polar orthorhombic (Pca21) HfO2 with Ca on 6.25% of the cation sites and compensating vacancies on 3.12% of the O sites, stress-free, one quasi-random Hf30Ca2O62 cell, uniform polarization reversal with the polar and spacer layers swapping roles; HSE06 on r2SCAN+rVV10 geometries; calculated band gap (at the transition state): 5.40 eV
BaZrO3 crystallized in a perovskite lattice, (111) film, +2% epitaxial strain, R-3c structure; HSE06 on r2SCAN+rVV10 geometries (remark: not checked against measurements); calculated band gap: 4.47 eV
wurtzite AlN with 16.7% Ga and 16.7% Gd on the cation sublattice, zero stress, one Al32Ga8Gd8N48 special quasirandom structure (SQS); HSE06 (remark: this method missed its lab check; 4f levels left out); calculated band gap (counting any defect levels): 3.97 eV
polar orthorhombic (Pca21) HfO2 with uncompensated vacancies on 3.12% of the O sites, clamped to the polar phase's (111) plane at -2% biaxial strain, in its own lowest orientation, Hf32O62 cell; LDA (remark: not checked against measurements); calculated band gap (counting any defect levels): 1.36 eV